Calculated properties

gas-phase ion-pair formation e⁻ + WCp(CO)2(NO) → W(CO)2(NO)⁺ + Cp⁻ + e⁻ | r2SCAN-D4//ωB97X-D3(BJ) (remark: not checked against measurements) | 0 K thermochemical limit for the reaction 10.87 eV
α-cristobalite SiO2(101) surface with 4.9 single silanol groups per nm², Hf atom (in C4H11HfO3; bonded to 3 O, and to 2 O of the surface) of the adsorbed product of the step O-Hf(OEt)3* + H2O → O-Hf(OH)(OEt)2* + EtOH (earlier: Hf(OEt)4 monomer binds at O-H and loses OEt as EtOH), coverage 0.61 per nm² | PBEsol ΔSCF on r2SCAN+rVV10 geometries (remark: not checked against measurements; the product may have lower forms; less sure for a transition metal in a compound) | core-level Hf 4f7/2 binding-energy shift (relative to Hf bonded to 4 O in gaseous Hf(OEt)4) 0.87 eV
reaction Mo(N(CH3)2)3* → Mo(N(CH3)2)2* + N(CH3)2* on Mo(111) | harmonic transition-state theory on RPBE//rev-vdW-DF2 | decadic logarithm of the forward rate coefficient in s⁻¹ at 200 °C 13.0 | decadic logarithm of the forward rate coefficient in s⁻¹ at 300 °C 13.0 | decadic logarithm of the forward rate coefficient in s⁻¹ at 400 °C 13.0 | 300 °C reverse rate constant per site at unit coverages, log10(k/s⁻¹) 7.1
HF on OH/H-terminated Ge(100)-(2×1), one of each per dimer, with the OH groups all on one side of the dimer row, coverage 0.78 per nm², intact | r2SCAN+rVV10 | min. d(H···O), H-bond with the adsorbed molecule's F-H as the donor 1.50 Å | largest change in F-H bond length on adsorption 0.059 Å
bare W(110), reaction [C2H5O]* + Hf(NMe2)4 → NMe2* + [C2H5O]Hf(NMe2)3 (Hf(NMe2)4 = tetrakis(dimethylamido)hafnium) at a full inhibitor layer of ethanol (bound by EtOH → C2H5O* + ½ H2; 6.7 per nm²), less one molecule per cell,, 1.48 nm² cell, gas at 10 Pa | transition-state theory on optB88-vdW//r2SCAN+rVV10 (remark: not checked against measurements; from a constrained structure, not a true saddle; its electronic state is in doubt; the final products' energy is unknown; the reference layer relaxed to a lower form; with estimated vibrations) | base-10 logarithm of the per-site net rate in s⁻¹ at 150 °C, assuming no competing reactions -40.2 | base-10 logarithm of the per-site net rate in s⁻¹ at 250 °C, assuming no competing reactions -33.9 | base-10 logarithm of the per-site net rate in s⁻¹ at 350 °C, assuming no competing reactions -29.5
V_O near the interface of orthorhombic Hf0.5Zr0.5O2 with its (100) face on amorphous Al2O3, 0.0 Å into the amorphous Al2O3 from interface 1, total charge 0, reaction: among the atoms of the O vacancy + H2, a step that breaks Al-H and Al-H and forms Zr-H and Hf-H | r2SCAN+rVV10 (remark: one path at one site in one model; the products have a lower arrangement; not checked against measurements) | ΔE_rxn 0.12 eV
wurtzite zinc(II) oxide, H–H defect pair (H_{i}–H_{i}), charge 0, C3v symmetry, local vibrational mode: the 2nd highest of 3, mainly a rattling of the whole H2 molecule, 2-fold degenerate | PBEsol at r2SCAN's lattice | mode frequency (harmonic) 914 cm^-1
gas-phase dissociative ionization e⁻ + SiH2(py) → SiH(py)⁺ + H + 2 e⁻, py: pyridine | ωB97M-V//ωB97X-D3(BJ) (remark: not checked against measurements) | 0 K thermochemical limit for the reaction 8.86 eV